ordered Zr0.5Ti0.5NI (No. 25), isolated sheet, 2 monolayers / r2SCAN+rVV10 (remark: doubtful) / electron affinity (EA) 4.95 eV
ordered Mg0.2Cd0.2Zn0.6S (No. 160), (11-20) surface plane, 3.8 Å slab / r²SCAN / electron affinity (EA) 3.22 eV
GaAs, (10-10) film, about 10 Å thick / GGA-PBE / electron affinity (EA) 3.76 eV
TeSeO6 (No. 5), isolated sheet, 2 monolayers / PBE+D3(BJ) / electron affinity (EA) 6.87 eV
SiGe2N4 (No. 11), (010) surface plane, 7.6 Å slab / GGA-PBEsol / electron affinity (EA) 5.00 eV
Al3In2GaTe2Se4, isolated sheet / GGA-PBEsol (remark: doubtful) / electron affinity (EA) 3.96 eV
TiBrCl (No. 129), (100) surface plane, 4.6 Å slab / GGA-PBEsol / electron affinity (EA) 3.37 eV
Bi3SbTe6 (Pm), sheet, 3 layers / HSE06@PBE (remark: doubtful) / electron affinity (EA) 4.31 eV
BN, Ge dopant on a N site (GeN) in a sheet, 1/16 substitution / SCAN / electron affinity (EA) 4.44 eV
CaMg2Sb2 (No. 164), (0001) surface plane, 14.9 Å slab / GGA-PBE / electron affinity (EA) 2.36 eV
MoTe2, isolated sheet / GGA-PBE / electron affinity (EA) 3.78 eV
GeSb2Se2Te2 (No. 160), isolated sheet, 2 monolayers / HSEsol (remark: doubtful: the step to a band edge, which was taken from another method's bands, may not hold here) / electron affinity (EA) 4.82 eV